Task: estimate the a collision-limit estimate on CCSD(T)//PBE0-D3(BJ) result for the gas-phase reaction Ag(hfac)(N2) → Ag(hfac) + N2 (hfac: hexafluoroacetylacetonato) (remark: not checked against measurements).
Answer: upper bound on log10(k∞/s⁻¹) at 200 °C 12.4

Task: estimate the optB88-vdW//rev-vdW-DF2 result for CH$_{3}$CH(CH$_{2}$)O* dissociation to CH$_{3}$CH(CH)O* and H* on C54-phase TiSi$_{2}$(131) with mixed Si/Ti termination (indexed with a < b < c) (remark: not checked against measurements).
Answer: reaction energy E$_{rxn}$, non-interacting separate adsorbates 0.40 eV